Simulation summary

formula & space group & system & experiment & method & remark & result \\
\hline
Sc$_{3}$VRu$_{4}$ & P4/mmm, #123 & (110) facet, 4.4 Å slab & - & DFT (r2SCAN) & - & specific surface energy 2.10 J m⁻² \\
strontium dialuminate & C2/c, #15 & substitutional S on the O site (site 4 of 4), 1 out of 14 & SrAl4O7 (C2/c): optical gap = 5.11 eV (powder, doped with 15% Dy3+, combustion synthesis, UV absorption) & HISS & - & calculated largest gap near E$_{F}$ 6.010 eV; calculated occupied-unoccupied gap 6.010 eV \\
La$_{2}$Pd$_{3}$AuSb$_{4}$ & P-4m2, #115 & neutral Au antisite on the La site, 30 atoms per supercell, pure elements as reference & - & PET-OMAD-S (machine-learned potential) & doubtful: it relaxed to a cell whose proportions differ from the given one's by over 8% & defect formation enthalpy ΔH$_{f}$ 4.12 eV \\
Rh$_{4}$NiSi$_{2}$ & R-3m, #166 & neutral Rh vacancy (5-fold site), 28 atoms per supercell, pure elements as reference & - & hybrid DFT (HSE06) & doubtful: it includes the strain energy of another functional's geometry & defect formation enthalpy ΔH$_{f}$ 0.77 eV \\
ScPd2In2 & P-3m1 & (0001) surface, 16.4 Å film & - & WC & doubtful: it includes the strain energy of another functional's geometry & specific surface energy 1.12 J m⁻² \\
Ba$_{2}$ZrS$_{2}$Te$_{2}$ & I4/mmm, #139 & neutral Te self-interstitial, supercell size: 35 atoms & - & r2SCAN0 & - & calculated largest gap near E$_{F}$ 1.637 eV; calculated occupied-unoccupied gap 1.637 eV \\
Lu$_{5}$ScHf$_{2}$N$_{8}$ & Immm, #71 & - & - & DFT (r2SCAN) & - & Lu–neighbour distance averaged over the 6 closest atoms 2.338 Å \\
tetragonal CaTiO3 & I4/mcm & - & CaTiO3 (perovskite): band gap = 3.5 eV (approximate value) & GW (G0W0 from r2SCAN) & - & calculated E$_{gap}$ 3.95 eV \\